Computed values

Task: estimate the HSE06-D3(BJ)//r2SCAN+rVV10 result for a neutral Sb atom on Si's site in clean Si(001)-2×1 with its top two layers of Ge (2.36 nm² cell) (remark: r2SCAN+rVV10 missed its lab check; includes a rearrangement of the surface; its electronic state is in doubt; may include the trapping of the dopant's carrier).
Answer: segregation energy from the ninth atomic layer to the third atomic layer (under a dimer row) (negative if favourable) -0.45 eV

Q: What does rev-vdW-DF2//r2SCAN+rVV10 give for a neutral Sn atom on Si's site in clean Si(001)-2×1 with its top two layers of Ge (2.36 nm² cell) (remark: r2SCAN+rVV10 missed its lab check; includes a rearrangement of the surface)?
A: The segregation energy from the ninth atomic layer to the third atomic layer (under a dimer row) (negative if favourable) is -0.37 eV.

Q: What does rev-vdW-DF2//r2SCAN+rVV10 give for a neutral Sb atom on Si's site in clean Si(001)-2×1, with its top layer of Sb (2.36 nm² cell) (remark: r2SCAN+rVV10 missed its lab check; includes a rearrangement of the surface)?
A: The segregation energy from the ninth atomic layer to the third atomic layer (under a dimer row) (negative if favourable) is 0.12 eV.

Q: What does HSE06-D3(BJ)//r2SCAN+rVV10 give for a neutral In atom on Si's site in clean Si(001)-2×1, with its top layer of Sb (2.36 nm² cell) (remark: r2SCAN+rVV10 missed its lab check; includes a rearrangement of the surface)?
A: The segregation energy from the ninth atomic layer to the third atomic layer (under a dimer row) (negative if favourable) is 0.06 eV.